First-principles data

At the r2SCAN+rVV10 level, the (10-1) surface plane of barium strontium calcium selenide Ba2SrCaSe4 in P2/m (BaCaSe2-terminated, with Se beneath, from the bulk band edges) shows a valence band maximum below the vacuum level of 4.83 eV. At the r2SCAN level, a neutral magnesium vacancy (VMg) in Ca-Mg-Zn compound Ca2MgZn5 in Cmcm (magnesium-rich environment) shows an energy of formation of 0.44 eV. According to r2SCAN, the Chevrel-phase DyMo6S8 (10-11) surface (terminated by half a plane of Dy, with S beneath) has a work function Φ of 4.81 eV. At the r2SCAN with HSE06 band edges level, antisite tellurium on the zinc sublattice (TeZn) in Zn2TeS in Cm (Wyckoff position 2a (0.23, 0, 0.75)) shows an unpaired-spin count for q = +2 of 0.00, an unpaired-spin count for q = +1 of 1, an unpaired-spin count for q = 0 of 0.00, an unpaired-spin count for q = -1 of 1 and an unpaired-spin count for q = -2 of 0.00.